| crystal | symmetry | system | functional | remark | result |
|---|---|---|---|---|---|
| a bilayer of WSSe (Se-W-S from the bottom) on WSSe (S-W-Se from the bottom) in AbA AbA stacking | - | at +2% biaxial strain, sites lettered from the bottom, anions in capitals | optB86b-vdW | not checked against measurements; sensitive to the choice of valence shells | relative energy with respect to AbA BcB stacking 69.06 meV per unit cell; perpendicular distance between facing atomic planes of neighbouring layers 3.814 angstrom |
| V₂N | P3̄1m | vacancy-assisted tantalum migration, occupying the V lattice site, associated with a missing V atom | PBEsol on r²SCAN geometries | the same calculation in r2SCAN missed its lab check | Ea for diffusion at constant cv 2.67 eV |
| tetragonal SrTiO₃ | I4/mcm | substitutional aluminum impurity at the titanium site, spin-polarized, total moment 2 μB at charge state +1 and 1 μB at charge state 0 | HSE06 | one charge is never the lowest (negative U); depends on the cell's size; may include a distortion of the host itself | mass-weighted structural difference ΔQ = (Σ mi ΔR_i²)^½ between charge states +1 and 0 3.10 amu^½ Å; maximum atomic displacement between charge states +1 and 0 0.21 angstrom |
| H-terminated Si(100)-(2×1), one H per dimer atom, with 5.1 HF per nm² adsorbed | - | 1.18 nm² surface cell | HSE06//r²SCAN+rVV10 | a rebuilt layer, which a real surface needn't reach; r2SCAN+rVV10 missed its lab check on level shifts | surface-modification-induced change in vacuum level relative to the electrostatic potential at the slab center 0.80 eV |